Simulation summary

CaHF (No. 129) | PET-OMat-S (machine-learned potential) | energy relative to the F-43m order -16.19 meV/atom
BeZrIrAl (P-42m) | r²SCAN-L (remark: doubtful: it includes the strain energy of another functional's geometry) | energy relative to the F-43m order 108.5 meV/atom
AgSnBi (No. 215) | DFT-HSE06 (remark: doubtful: it includes the strain energy of another functional's geometry) | energy relative to the F-43m order 0.836 meV/atom
HfIrSb (No. 129) | DFT-r2SCAN | energy relative to the F-43m order 358.4 meV/atom
KBaHgSb (P42/mmc) | DFT-HSE06 (remark: doubtful: it includes the strain energy of another functional's geometry) | energy relative to the F-43m order 15.88 meV/atom
LiZrCoPb (No. 93) | BEEF-vdW (remark: doubtful: it includes the strain energy of another functional's geometry) | energy relative to the F-43m order 133.2 meV/atom
KNaMnH$_6$ (No. 131) | DFT-HSE06 (remark: doubtful: it includes the strain energy of another functional's geometry) | energy relative to the F-43m order 0.645 meV/atom
MgZnC (P-43m) | DFT (LDA) (remark: doubtful: it includes the strain energy of another functional's geometry) | energy relative to the F-43m order 74.47 meV/atom